crystal; symmetry; system; theory; remark; isotropic component of the germanium-73 hyperfine tensor [MHz]; ⁷³Ge axial hyperfine parameter b (defined by A∥ = a + 2b) [MHz]
diamond-cubic Ge; Fd-3m; interstitial Fe, at the measured lattice, charge +1, spin 3/2, about C3v symmetry, nucleus: Ge with 4 Ge at 2.44 to 2.49 Å and 1 Fe at 2.92 Å, 2.92 Å from the atom with the most spin, mean of 3 alike; DD-PBE0 on HSE06 geometries; the isotropic part lacks core polarization; -3.77; 0.21